Computed values

Compound & System & Theory & Remark & Initial-state Zn 1s binding-energy shift (relative to its element's mean in the defect-free film) [eV] & Initial-state Zn 1s binding-energy shift (relative to the same atom without the defect) [eV] \\
\hline
amorphous In-Ga-Zn-O (In:Ga:Zn = 1:3:6) & Zn atom (bonded to 4 O; 2.82 Å from the defect) at an O vacancy (charge +2; the missing O was bonded to 4 Zn; nearest metals Zn at 2.4 Å, Zn at 2.8 Å, Zn at 3.0 Å, Zn at 3.1 Å and Ga at 3.6 Å) & r2SCAN meta-GGA & not checked against measurements; a learned potential made the glass; includes a lasting rearrangement of the glass; without the cell's charged background, about 0.2 eV higher per unit of positive charge; with the core hole its sign may differ & 0.58 & 0.33 \\